First-principles data

HSE06 run on ordered Hg₀.₂₅Cd₀.₇₅Sb₀.₇₅As₀.₅P₀.₇₅ in P2₁ finished: volume = 28.6 Å³/atom
r2SCAN run on HfGa in P4/mmm finished: density = 11.42 g/cm³, energy above competing phases = 163 meV/atom, cohesive energy = 5.04 eV/atom, states at Fermi level = 0.54 per eV per atom
r2SCAN run on HgZn₁₀Tl in I4₁/amd finished: formation energy = 0.04 eV/atom
r2SCAN run on Li₁₀Au₃Ge₃Te₂ in R3m finished: volume = 17.5 Å³/atom
r2SCAN+rVV10 run on Sb2O3F3 in R32 finished: bulk modulus = 38 GPa
r2SCAN's bands fitted to HSE06's (with spin-orbit coupling) run on Ag₃TaTe₄ in P4̄3m, temperature: 900, bands: hse06, carriers: electrons, doping: 19 finished: band gap of the bands used, in HSE06 with spin-orbit coupling = 1.75 eV
HSE06 run on CuBe₂BS₄ in I4̄, temperature: 300 finished: lattice thermal conductivity along c at 300 K by the Boltzmann equation in HSE06 = 21.27 W/(m K)
r2SCAN run on LaAlO in P4/nmm finished: formation energy = -2.04 eV/atom
r2SCAN+rVV10 run on K₂AlOHF₅ in P2 finished: calculated band gap = 5.61 eV
r2SCAN run on Sc₂O in P4₂/mnm finished: shear modulus = 73 GPa, Young's modulus = 183 GPa
r2SCAN run on Cs₂RbCa₂VMo₂O₁₂ in Cc finished: formation energy = -2.60 eV/atom
r2SCAN run on Ba3BN3 in Pmma finished: magnetic moment = 0.00 μB/atom
r2SCANh run on Hg8ZrTi7O24 in R3 finished: calculated band gap = 2.45 eV
r2SCAN run on ordered Hf₀.₅Ti₀.₅Ru in Fm3̄m finished: magnetic moment = 0.00 μB/atom
DD-r2SCANH with spin-orbit coupling run on KCaCdAlS₄ in Pc finished: calculated band gap = 4.63 eV
r2SCAN run on KZnCrO₄F in P1̄ finished: density = 3.73 g/cm³, energy above competing phases = -2 meV/atom, cohesive energy = 4.36 eV/atom
r2SCAN, with independent particles run on MnAl₄C₂ in C2/m, gap: HSE06, wavelength: 248, period: 100, width: 30, height: 150 finished: film's refractive index n at 248 nm = 2.11, film's extinction coefficient k at 248 nm = 1.67
r2SCANh, of the electrons alone, at long wavelengths run on Ga3AlGeTe4 in P1 finished: birefringence = 0.034, refractive index = 3.042
r2SCAN+rVV10 run on InSb₃O₆ in Ia3̄ finished: magnetic moment = 0.00 μB/atom
r2SCAN, for the best-conducting or the mean polarisation run on Hf₂Ta₂CN₃ in R3̄m (remark: above a zero of ε1 at 3.56 eV that is too damped to count) finished: energy of the lowest plasmon for the best-conducting or the mean polarisation = 18.83 eV
HSE06 with independent particles, at long wavelengths run on ScNbO4 in I41, wavelength: 193 finished: long-wave refractive index by independent particles on HSE06's bands = 2.11, long-wave birefringence by independent particles on HSE06's bands = 0.128
r2SCAN run on rock-salt SnP in Fm-3m finished: root-mean-square Fermi velocity = 14.66 10⁵ m/s, plasma frequency along a = 8.88 eV, plasma frequency along b = 8.88 eV, plasma frequency along c = 8.88 eV
r2SCAN, Reuss's bound at 300 K run on BeSiO₃ in Ibam finished: Reuss bulk modulus at 300 K by r2SCAN = 87.8 GPa
r2SCAN's bands fitted to HSE06's (with spin-orbit coupling) run on SnP₂ in P4̄2₁m, temperature: 900, bands: hse06, carriers: holes, doping: 19 finished: band gap of the bands used, in HSE06 with spin-orbit coupling = 1.40 eV